| Formula | Space group | Theory | Epitaxial strain on SrTiO3(111) (best simple symmetry-preserving lattice match) [%] |
|---|---|---|---|
| rhombohedral lanthanum titanium oxide (La3Ti4O12) | No. 167 | r2SCAN | 0.1 |
| rhombohedral indium tin oxide (In3Sn4O12) | No. 146 | r2SCAN | 0.2 |